Crystal; Symmetry; Case; Method; Remark; Surface energy [J/m2]
MgPd2As; Cmcm; (001) surface, 7.2 Å film; CHGNet 0.3.0 (machine-learned potential); -; 0.62
NiAs-type IrSb (11-20) surface; -; 8.0 Å thick; GGA-PBEsol; -; 1.22
LaAgOSe (101) surface; P4/nmm, #129; 11.2 Å thick; GGA-PBEsol; -; 0.79
intermetallic FePt4 (110) surface; I4/m, #87; 8.7 Å thick; GGA-PBEsol; -; 2.49
scandium bismuth selenide Sc6BiSe3; P2_1/m, #11; (010) surface plane, 7.7 Å thick; HSE; doubtful: it includes the strain energy of another functional's geometry; 0.99
B19 VPt (001) surface; -; 19.0 Å thick; optB86b-vdW; doubtful: it includes the strain energy of another functional's geometry; 2.35
lanthanum nickel silicide La2Ni3Si2; C2/m, #12; (001) surface plane, 5.9 Å thick; PET-OMat-S (machine-learned potential); -; 1.30
strontium palladium phosphide Sr2Pd4P3; I-4m2, #119; (100) surface plane, 6.3 Å thick; GGA-PBEsol; -; 1.23